First-principles data

monoclinic HfO2 (#14), O self-interstitial neighboring a W substitutional on Hf, charge +1, spin 1/2, about C1 symmetry, nucleus: Hf with 8 O at 2.05 to 2.36 Å, 2.11 Å from the atom with the most spin
functional: PBEsol on HSE06 geometries
remark: this charge is never the stable one
site spin magnetisation (Voronoi-cell integration): -0.010 electrons